Simulation summary

According to r2SCAN+rVV10, m-phase ZrO₂ with P21/c symmetry (epitaxial constraint: polar phase (111), biaxial strain -1%, orientation chosen by lowest energy for this phase) (remark: the monoclinic phase is strongly distorted) has a CN_eff(Zr) of 6.3, a d_mean(Zr), bond length of 2.129 angstrom, a CN_eff(O) of 3.2 and a d_mean(O), bond length of 2.133 angstrom.